Computed values

When gadolinium titanium tantalate (P312) (temperature: 300) is calculated with Boltzmann equation in the hybrid HSE06 (remark: without scattering by spins), the average κL at room temperature (HSE06, BTE) is 3.04 W/mK, the lattice thermal conductivity along the least conductive direction at room temperature (BTE, HSE06) is 2.32 W/mK and the ratio of κL along the most conductive direction to that along the least conductive at room temperature (Boltzmann transport, HSE06) is 1.47.